- Cs2CdZnF6 (space group Fm-3m, no. 225): r2SCAN meta-GGA average electron effective mass 0.43 m₀
- InGa2AlAs4 (space group Pmm2, no. 25): PET-MAD-S 1.6 (machine-learned potential) average volume per atom 24.2 Å³ per atom
- Ni2NbPO7 (space group Cm, no. 8): DFT (PBEsol) (remark: not the ground state) average volume per atom 11.6 Å³ per atom
- Ta2Pd (space group P4/nmm, no. 129): HSEsol+SOC density of states N(E) averaged over approximately E_F ± 0.2 eV 0.644 states/eV per atom
- Rb2HfFBr5 (space group I4mm, no. 107): DFT (PBEsol) minimum optical phonon frequency ω_min at the Γ point (imaginary modes negative) -26.23 cm⁻¹, ε_∞ (isotropic average) 3.171, n_∞ (orientational average) 1.781, optical anisotropy Δn (n_e − n_o) -0.088
- BaPt2Al2 (space group I4/mmm, no. 139): DFT (PBEsol) average volume per atom 20.7 Å³ per atom
- VIr (space group Pm-3m): DFT (PBEsol) total magnetic moment per atom 0.80 μB/atom
- ZrNbMo2Ge2 (space group P4mm, no. 99): r2SCAN meta-GGA theoretical VBM–CBM gap 0.00 eV